Calculated properties

Crystal  Symmetry  Case  Functional  Remark  Result
HfCuSn  P63mc  Ti substituting for Hf, 1 in 12  r2SCAN+SOC  -  mean density of states in a window of roughly ±0.4 eV centred on E$_{F}$ 0.369 states/eV per atom
A15 Nb3Sn  Pm-3n  Sr substituting for Nb, 1 in 24  AM05  -  mean density of states in a window of roughly ±0.4 eV centred on E$_{F}$ 1.069 states/eV per atom
Hf3O  P6322  N substituting for O, 1 in 6  PBEsol  -  mean density of states in a window of roughly ±0.4 eV centred on E$_{F}$ 0.571 states/eV per atom
Mo3Al8  C2/m  Ga substituting for Al (site 4 of 4), 1 in 24  r2SCAN  doubtful: the average over energy may be far from the value at the Fermi level itself, and can even change the other way  mean density of states in a window of roughly ±0.4 eV centred on E$_{F}$ 0.167 states/eV per atom
Pt$_{2}$Hf$_{2}$Se$_{3}$Te$_{5}$  Cm  -  MS-PBEl  -  mean density of states in a window of roughly ±0.4 eV centred on E$_{F}$ 0.203 states/eV per atom
Ir3Cu  P4/mmm  -  r2SCAN  -  mean density of states in a window of roughly ±0.4 eV centred on E$_{F}$ 0.772 states/eV per atom
rock-salt InSe  Fm-3m  Re substituting for In, 1 in 16  HSE06  -  mean density of states in a window of roughly ±0.4 eV centred on E$_{F}$ 0.338 states/eV per atom
TiIrCo2  P4/mmm  -  MVS  -  mean density of states in a window of roughly ±0.4 eV centred on E$_{F}$ 1.175 states/eV per atom
ZnPdMgSr  R3m  -  BEEF-vdW  -  mean density of states in a window of roughly ±0.4 eV centred on E$_{F}$ 0.502 states/eV per atom
InTi$_{4}$GeN$_{2}$  P-6m2  substitutional oxygen on the nitrogen site, substitution level 1/8  r2SCAN  -  mean density of states in a window of roughly ±0.4 eV centred on E$_{F}$ 0.559 states/eV per atom
CuBa$_{2}$O$_{3}$  Immm  substitutional nitrogen on the oxygen site (next to 2 Cu), substitution level 1/15  PBEsol  -  mean density of states in a window of roughly ±0.4 eV centred on E$_{F}$ 0.192 states/eV per atom
hexagonal close-packed titanium  -  -  LDA  -  mean density of states in a window of roughly ±0.4 eV centred on E$_{F}$ 1.412 states/eV per atom
Ni$_{4}$Y$_{2}$GeSb$_{3}$  P-4m2  -  r2SCAN  -  mean density of states in a window of roughly ±0.4 eV centred on E$_{F}$ 0.461 states/eV per atom
Hf2ZrTiSi8  C222  neutral Zr-on-Hf antisite, 24-atom cell  revTPSS  -  mean density of states in a window of roughly ±0.4 eV centred on E$_{F}$ 0.346 states/eV per atom
paolovite (SnPd$_{2}$)  -  substitutional gallium on the tin site, substitution level 1/8  r2SCAN+D3(BJ)+SOC  -  mean density of states in a window of roughly ±0.4 eV centred on E$_{F}$ 0.316 states/eV per atom
BaPd5  P6/mmm  Zn substituting for Pd (8-fold site), 1 in 30  r2SCAN  -  mean density of states in a window of roughly ±0.4 eV centred on E$_{F}$ 0.799 states/eV per atom
Sm3AlC  Pm-3m  Si substituting for Al, 1 in 8  HISS  -  mean density of states in a window of roughly ±0.4 eV centred on E$_{F}$ 0.305 states/eV per atom; DOS spin polarization near E$_{F}$ -0.46 %; net magnetic moment of the simulation cell (spin only) 122.1 μ_B; max. atomic spin moment m$_{s}$ 4.987 μ_B
CaIn2SnTe4  P2/m  -  PBEsol  -  mean density of states in a window of roughly ±0.4 eV centred on E$_{F}$ 0.432 states/eV per atom
InPd$_{2}$Y$_{2}$  P4/mbm  substitutional lithium on the palladium site, substitution level 1/12  HSE06  -  mean density of states in a window of roughly ±0.4 eV centred on E$_{F}$ 0.448 states/eV per atom
ditungsten trinitride  P6$_{3}$/mmc  substitutional bromine on the nitrogen site (3-fold site), substitution level 1/24  LDA  -  mean density of states in a window of roughly ±0.4 eV centred on E$_{F}$ 0.364 states/eV per atom
Sn$_{3}$TaSSe$_{7}$  P3m1  substitutional tellurium on the sulfur site, substitution level 1/4  r2SCAN+D3(BJ)  -  mean density of states in a window of roughly ±0.4 eV centred on E$_{F}$ 0.194 states/eV per atom
TaWN2  P3m1  -  vdW-DF3-opt1  -  mean density of states in a window of roughly ±0.4 eV centred on E$_{F}$ 0.599 states/eV per atom
Ta2TiC3  Pmmm  N substituting for C (site 2 of 4), 4.17% N  r2SCAN  -  mean density of states in a window of roughly ±0.4 eV centred on E$_{F}$ 0.301 states/eV per atom
SnGe$_{5}$Si$_{8}$  R3m  neutral interstitial hydrogen atom, 42-atom supercell  PBEsol  -  mean density of states in a window of roughly ±0.4 eV centred on E$_{F}$ 0.089 states/eV per atom
AlAu  Pnma  substitutional zinc on the aluminum site, doped with 25% zinc  r2SCAN  -  mean density of states in a window of roughly ±0.4 eV centred on E$_{F}$ 0.214 states/eV per atom
In$_{3}$AgTi$_{4}$  I4/mmm  neutral indium vacancy (next to 4 In and 8 Ti), 32-atom supercell  r2SCAN+SOC  -  mean density of states in a window of roughly ±0.4 eV centred on E$_{F}$ 1.049 states/eV per atom
GaPt$_{3}$Ba$_{2}$  Pmm2  neutral interstitial barium, 24-atom supercell  OFR2  -  mean density of states in a window of roughly ±0.4 eV centred on E$_{F}$ 0.453 states/eV per atom
NiSrSi$_{2}$  R-3m  substitutional indium on the silicon site, substitution level 1/16  PBEsol  -  mean density of states in a window of roughly ±0.4 eV centred on E$_{F}$ 0.411 states/eV per atom
Sr4Nb3O10  I4/mmm  neutral Nb vacancy (site 1 of 2), 34-atom cell  PBEsol  -  mean density of states in a window of roughly ±0.4 eV centred on E$_{F}$ 0.044 states/eV per atom
Sn$_{2}$Al$_{2}$Au$_{4}$SrBa  Imma  -  PBEsol  doubtful  mean density of states in a window of roughly ±0.4 eV centred on E$_{F}$ 0.439 states/eV per atom
NiCo$_{3}$As$_{3}$S$_{5}$  R3  -  r2SCAN  -  mean density of states in a window of roughly ±0.4 eV centred on E$_{F}$ 0.539 states/eV per atom
SnCu$_{2}$Te$_{3}$  Cm  substitutional sulfur on the tellurium site (next to 3 Cu and 1 Sn), substitution level 1/15  vdW-DF-cx  -  mean density of states in a window of roughly ±0.4 eV centred on E$_{F}$ 0.233 states/eV per atom